Computed values

Crystal & Symmetry & Method & Remark & Maximum local moment m$_{max}$ [μB] & μ$_{0M}$ [T] & abs((N_↑ − N_↓)/(N_↑ + N_↓)) at E$_F$ [%] & Energy gain of the FM state over the most stable alternative spin configuration [meV per magnetic atom] \\
\hline
orthorhombic Ta$_2$MnAl$_3$ & Cmcm, #63 & r²SCAN & - & 2.91 & 0.00 & 0.00 & -17 \\
Nb2VSnH & Ama2 & r²SCAN & - & 0.70 & 0.00 & 0.00 & -14 \\
rhombohedral Hf$_3$Co$_8$Ga & R3m, #160 & r²SCAN & the magnetic order is undecided & 1.48 & 0.68 & 57 & 45 \\
tetragonal MgCoGe & P4/nmm, #129 & r2SCAN+rVV10 & the magnetic order is undecided & 0.23 & 0.00 & 0.00 & 0.0 \\